First-principles data

| Crystal | Symmetry | Case | Functional | Result |
|---|---|---|---|---|
| Mo2W2S5Se3 | - | two-dimensional (2D) nanosheet, +3.6% uniaxial strain in its plane, at right angles to a shortest lattice vector, other dimensions held | GFN1-xTB (tight binding) | harmonic mean of the directional hole effective masses 1.216 m0; strain energy 11.04 meV/atom; 2D uniaxial stress σ (positive in tension) 3.055 N/m |
| zinc-blende SiGe | F-43m | -1.6% biaxial strain in the (110) plane | DFT (PBEsol) | density 4.034 g/cc; mean nearest-neighbor separation 2.371 Å; smallest first-neighbour distance of germanium 2.371 Å; maximum distance from Ge to its first-shell neighbors 2.388 Å; perpendicular strain ε⊥ along the (110) normal 0.822 % |